DFT results

## ZrO₂:Si (polar orthorhombic, Pca2_1) with Si on 3.12% of cation sites and 3.12% of O sites vacant, the vacancies uncompensated, stress-free, one Zr₃₁SiO₆₂ SQS, monodomain, 1 = long axis, 3 = polarization direction with fluorite as the nonpolar reference
r2SCAN+rVV10 results
clamped-ion piezoelectric stress constant e33: 0.61 C/m2
piezoelectric tensor component e33, internal-displacement contribution: -2.62 C/m2
C33 at fixed internal atomic coordinates: 414 GPa

## Sc-doped wurtzite AlN with Sc on 25% of cation sites, (0001) film, +3% biaxial strain, one Al₃₆Sc₁₂N₄₈ SQS, single-domain
r2SCAN+rVV10 results
clamped-ion piezoelectric stress constant e33: -0.28 C/m2
piezoelectric tensor component e33, internal-displacement contribution: 3.49 C/m2
C33 at fixed internal atomic coordinates: 346 GPa

## wurtzite GaN with Sc on 8.33% of the cation sites, (0001) film at +1% biaxial strain, one quasi-random Ga44Sc4N48 cell, single domain
r2SCAN+rVV10 results
clamped-ion piezoelectric stress constant e33: -0.84 C/m2
piezoelectric tensor component e33, internal-displacement contribution: 2.00 C/m2
C33 at fixed internal atomic coordinates: 420 GPa

## La-doped wurtzite Al₀.₇₅Sc₀.₂₅N with La on 8.33% of cation sites, (0001) film, -3% biaxial strain, one Al₃₂Sc₁₂La₄N₄₈ SQS, single-domain
r2SCAN+rVV10 results
clamped-ion piezoelectric stress constant e33: -0.73 C/m2
piezoelectric tensor component e33, internal-displacement contribution: 2.44 C/m2
C33 at fixed internal atomic coordinates: 401 GPa